First-principles data

Rb2ZnI4 (space group P21/m), (010) surface by DFT-r2SCAN => surface energy γ 0.09 J m⁻²
SnRuMn₂ (space group I4̄m2, #119) by DFT-r2SCAN => mean atomic volume 15.4 Å³ per atom
Ru₃Ni (101̄1) surface (space group P6₃/mmc, #194), spin-unpolarized by DFT-r2SCAN => surface energy γ 2.95 J m⁻²
Sn₅Pt₃Pb₄O₂₄ (space group P2, #3) by DFT-HSE06 => calculated E_g (direct) 1.82 eV, calculated band gap with SOC 1.68 eV
Hf₂Ag₅F₁₃ (space group P1, #1) by r2SCAN+rVV10 => formation energy -2.62 eV/atom
BiAl(BO3)2 (space group R-3c) by DFT-r2SCAN => net spin moment 0.00 μB/atom
WCu₂Te₄ (space group I4̄2m, #121), neutral missing Cu atom (VCu), copper-rich environment by r2SCAN+rVV10 => formation energy 1.06 eV
infinite-layer NiLaO₂, neutral missing O atom (VO) by DFT-r2SCAN => change in net magnetic moment per vacancy 0.85 Bohr magnetons
InY₃S (space group Pnma, #62) by r2SCAN+rVV10 => mean atomic volume 25.9 Å³ per atom
BaAg2TiS4 (space group I222) by DFT-r2SCAN => formation energy -1.27 eV/atom
Fe2VAl (space group I4/mmm), neutral Fe vacancy by r2SCAN with the RPA's correction => V_Fe formation energy (RPA-corrected) 1.73 eV
Ga₁₂CaO₁₉ (space group P6₃mc, #186) by DFT-HSE06 => calculated E_g (direct) 3.91 eV, calculated band gap with SOC 3.91 eV, volumetric mass density 5.93 g/cm³, energy above the convex hull of competing phases 34 meV per atom
Mo₂W₂Ta (112̄0) surface (space group R3̄m, #166) by DFT-r2SCAN => surface energy γ 3.22 J m⁻²
Pt3Sb (space group Pm-3m) by DFT-r2SCAN => volumetric mass density 17.59 g/cm³, energy above the convex hull of competing phases 176 meV per atom, atomisation energy per atom 4.98 eV/atom, density of states at the Fermi level 1.13 per eV per atom
TiGe₂O₆ (space group P4₂/mnm, #136) by DFT-HSE06 => calculated band gap E_g 3.27 eV
LiSiB (space group P6₃mc, #186) by DFT-r2SCAN => volumetric mass density 2.45 g/cm³, energy above the convex hull of competing phases 110 meV per atom, atomisation energy per atom 4.25 eV/atom